Computed values

In3GaP4 [P3m1]
functional: PET-OMAD-S (machine-learned potential)
volume: 24.1 Å³ per atom

Sr3CoFe2O6 [P4/mmm]
functional: DFT-PBEsol
energy of formation: -1.98 eV per atom

monoclinic Au2H2PCl [Pm]
functional: PBE+D3(BJ)
density: 7.006 g/cm³
mean distance to the nearest neighbour: 1.655 Å
lattice constant a: 3.721 Å
lattice constant b: 4.531 Å
lattice constant c: 6.627 Å
β of the conventional cell: 101.2 °

orthorhombic Ba3LaTaAl3O12 [Amm2]
functional: PW91
density of states within about 0.4 eV of the Fermi level: 0.274 states/eV per atom

rhombohedral Ta2CoNiSi2 [R3m]
functional: PET-OMat-S (machine-learned potential)
energy of formation: -0.50 eV per atom

Ta3NbC4 [Pm-3m], +2.4% biaxial strain in the (001) plane
functional: DFT-PBE
density: 12.20 g/cm³
mean distance to the nearest neighbour: 2.213 Å
shortest distance from Ta to its first shell of neighbours: 2.213 Å
longest distance from Ta to its first shell of neighbours: 2.293 Å
strain normal to the (001) plane: -1.178 %

NbAs [I41md], +3% uniaxial strain along [100], other dimensions held
functional: DFT-PBEsol
energy relative to the unstrained cell: 12.85 meV/atom
uniaxial stress, positive in tension: 8.028 GPa

rhombohedral InGaO3 [R3c], (0001) in-plane biaxial strain of +3%
functional: AM05
mean electron mass: 0.15 electron masses

orthorhombic ordered Hf0.6Ti0.4N [Immm]
functional: DFT-PBE
density of states within about 0.2 eV of the Fermi level: 0.391 states/eV per atom

tetragonal GeO2, +1.5% [001] uniaxial strain
functional: DFT-PBEsol
mean transverse strain: -0.530 %

tetragonal ZrV2N3 [I4/mmm]
functional: AM05
remark: doubtful: it includes the strain energy of another functional's geometry
energy of formation: -1.23 eV per atom

tetragonal ordered Zn0.5Hg0.5S [P-4m2]
functional: Stillinger-Weber (force field)
shear modulus (Hill average): 21.81 GPa
Young's modulus (Hill average): 59.82 GPa
elastic constant C11: 124.0 GPa
elastic constant C12: 52.24 GPa
elastic constant C13: 61.60 GPa
elastic constant C33: 99.50 GPa

Li2NbSe2 [P-4m2], +2.4% biaxial strain in the (001) plane, other dimensions held
functional: DFT-r2SCAN
density of states within about 0.2 eV of the Fermi level: 0.758 states/eV per atom
energy relative to the unstrained cell: 6.639 meV/atom
mean in-plane stress, positive in tension: 2.176 GPa

HfMo2N3 [P-6m2], +3% biaxial strain in the (10-10) plane
functional: DFT-PBE
volume: 11.1 Å³ per atom

simple cubic Sb
functional: DFT-PBE
mean Fermi velocity: 16.12 10⁵ m/s

monoclinic GeSi2O6 [C2], ε_biax = +1.5% in the (100) plane, all other strains zero
functional: HSE06@PBE
calculated smallest direct gap: 6.441 eV